[rev-vdW-DF2] Ti(NH3)I3 adsorbed on N/Ti-terminated TiN(100): shortest bond from adsorbate Ti to surface N = 1.95 Å, shortest bond from adsorbate Ti to surface Ti = 3.00 Å, shortest bond from adsorbate I to surface Ti = 2.90 Å, shortest bond from adsorbate N to surface Ti = 2.59 Å, longest Ti-I bond length within the adsorbate = 2.78 Å, Ti-N bond length within the adsorbate = 2.34 Å
[vdW-DF2] adsorbed TiI4 on the distorted bare c-TaN(100) surface, adsorbed without dissociation, 0.65/nm² (remark: distant slab atoms move, so it may depend on the cell's size; the thin slab distorts; the surface is metastable, as it has a lower form): shortest bond from adsorbate Ti to surface N = 1.92 Å